r2SCAN+rVV10 predicts that a film of tetragonal barium tritelluride (001) on tetragonal Ba2ZnN2(001) has a work of separation of 0.85 J/m², a shortest distance across of 2.12 Å and an interface dipole of 3.00 eV. r2SCAN+rVV10 with HSE06 band edges predicts that I-42d ZnGeP2(110) on F-43m ZnTe(110) has a valence offset (film less substrate) of 0.40 eV and a conduction offset (film less substrate) of 0.23 eV.